Q: What does PBE give for CdZn3S2Te2 (P-4m2) (ε_biax = -0.8% in the (001) plane)?
A: The electron effective mass m* is 0.09 m0.

Task: estimate the LDA result for CuScI3Br (Cm) (remark: doubtful: the gap is so narrow that the bands may be inverted).
Answer: electron effective mass m* 0.88 m0

Q: What does LDA give for NbW2ReS8 (Pmm2)?
A: The electron effective mass m* is 0.65 m0.

Task: estimate the PBEsol result for rutile (TiO2) (pressurized to 12 GPa) (remark: doubtful).
Answer: electron effective mass m* 0.79 m0
Experimentally, TiO2 (anatase, I41/amd) at ambient pressure has an electron mass of 1 m_e (single crystal).

Q: What does LDA give for YSc2N3 (Cmcm) (-2.25% uniaxial deformation along [010], cell otherwise fixed)?
A: The electron effective mass m* is 0.33 m0.

Q: What does PBEsol give for Ge2SiN4 (Cc)?
A: The electron effective mass m* is 0.29 m0.

Q: What does r²SCAN give for ZnO (P63mc)?
A: The electron effective mass m* is 0.18 m0.
In the lab, ZnO (wurtzite, P63mc) shows an electron mass of 0.28 m_e (isotropic).

Task: estimate the PBE result for Li8TiO6 (R-3) (remark: doubtful).
Answer: electron effective mass m* 3.93 m0